{"compound": "AgAu2Cu9", "space_group": "P-3m1, no. 164", "method": "MACE-MPA-0 (machine-learned potential)", "arithmetic mean of the Voigt and Reuss shear moduli [GPa]": 45.39, "Hill Young's modulus EH [GPa]": 121.9, "second-order elastic constant C11 [GPa]": 205.9, "second-order elastic constant C12 [GPa]": 98.38, "second-order elastic constant C13 [GPa]": 83.56, "second-order elastic constant C33 [GPa]": 218.9}